Formula; Space group; Case; Method; Result
Hf₃N₄Sc; No. 164; -; r2SCAN; enthalpy of formation -1.99 eV/atom
RbGdZnSe3; Cmcm; -; an estimate of Ce³⁺'s light (r2SCAN+U ΔSCF and a learned potential's force constants); "Ce(III) luminescence Stokes shift (est.) 0.18 eV; estimated FWHM of each of the two Ce³⁺ emission bands at 300 K 164 meV"
Y2MnSi4; Amm2; -; r2SCAN; magnetic moment per atom 0.00 Bohr magnetons per atom
B₈Hf₃O₂₄SiSr₄; No. 2; -; r2SCAN+rVV10; theoretical E_gap 5.87 eV
AsBFe₂Mn₂Sb; No. 83; -; r2SCAN; "weighted surface energy of the Wulff shape 0.81 J m-2; Wulff area fraction of the main facet family 71 %; flatness of the Wulff polyhedron 1; elongation ratio of the Wulff shape 1.67; sphericity Ψ of the equilibrium particle shape 0.84; nanoparticle formation energy (size 5 nm) -0.064 eV/atom"
ErZnIn; P63mc; -; r2SCAN; volume per atom 21.9 Å3/atom
AsLaMn₂N; No. 63; -; r2SCAN; "modulus of elasticity in shear 71 GPa; tensile modulus 172 GPa"
Mn11Ge8; Pnma; -; r2SCAN; B_0 80 GPa
BePo₂Zn; No. 122; interstitial H; the study of a defect (r2SCAN, against HSE06's band edges); defect formation energy for a midgap Fermi level, minimized over the allowed atomic chemical potentials 1.84 eV
GeLuSe₃; No. 148; -; HSE06+D3; theoretical E_gap 1.99 eV
Al₂O₆W; No. 136; -; HSE06; theoretical E_gap 3.05 eV
AgCdMgSe₄Tl; No. 82; ISPIN = 1; r2SCAN; theoretical E_gap 0.44 eV
GeP₄SiZn₂; No. 82; -; HSE06; theoretical E_g (direct) 2.05 eV
indium monobismuthide (InBi); No. 129; -; rev-vdW-DF2; "density ρ 8.84 g/cm³; energy relative to competing phases -3 meV per atom; DOS(E_F) 0.26 per eV per atom"
GaLa₃O₆; No. 148; ISPIN = 1; r2SCAN+rVV10; "density ρ 6.21 g/cm³; E_coh per atom 6.54 eV/atom"
CsOH·3H₂O; No. 14; -; DD-r2SCANH with spin-orbit coupling; E_g^dir − E_g (DD-r2SCANH) 0.00 eV
YZrSiS2; P4/nmm; -; r2SCAN; volume per atom 19.9 Å3/atom
ordered Mg₀.₈Zn₀.₂O; No. 65; -; r2SCAN; "density ρ 4.31 g/cm³; energy relative to competing phases 18 meV per atom; E_coh per atom 4.94 eV/atom"
Li2BaS2; I4/mmm; -; r2SCAN; "density ρ 3.52 g/cm³; energy relative to competing phases 26 meV per atom; E_coh per atom 4.07 eV/atom"
MgNb₂Ta; No. 129; -; r2SCAN+rVV10; "modulus of elasticity in shear 36 GPa; tensile modulus 97 GPa"
AsKS₂Sc₂(0001) surface; No. 194; -; r2SCAN+rVV10; γ_surf 0.75 J m-2
ordered In₂Se₂.₅S₀.₅; No. 119; -; r2SCAN+rVV10; enthalpy of formation -0.68 eV/atom
ordered Zr₀.₅Ti₀.₅Si₂; No. 38; -; r2SCAN; "density ρ 4.49 g/cm³; energy relative to competing phases 11 meV per atom; E_coh per atom 5.43 eV/atom; DOS(E_F) 0.19 per eV per atom"
CuLaSi; No. 194; -; r2SCAN; magnetic moment per atom 0.00 Bohr magnetons per atom